[r2SCAN+U] NiTiSiO5 (space group P1): atomic volume = 10.4 Å³ per atom
[DFT-HSE06] B3NO6 (space group P1): computed band gap E_g = 2.94 eV
[DFT-r2SCAN] monoclinic RuCaBa2Sb3 (space group P2_1/m): magnetic moment = 0.00 μB/atom
[DFT-r2SCAN] monoclinic RuHfCa2O6 (space group Cc): maximum atomic magnetic moment μ_max = 1.15 Bohr magnetons, saturation magnetisation μ_0M_s = 0.19 T, energy by which FM order is favored over the best competing order = 26 meV per magnetic atom
[r2SCAN+U] hexagonal Rh4FeCu3O9 (space group P-6m2): E_f = -1.00 eV per atom
[DFT-r2SCAN] YIn3O3 (space group P3m1): atomic volume = 17.9 Å³ per atom
[r2SCAN+rVV10] triclinic RhZnLa2Se6 (space group P1): E_compound − E_competing phases = 55 meV/atom, density of states at the Fermi energy = 0.03 per eV per atom
[DFT-r2SCAN] tetragonal AlIrMn (space group I4/mmm): atomic volume = 13.9 Å³ per atom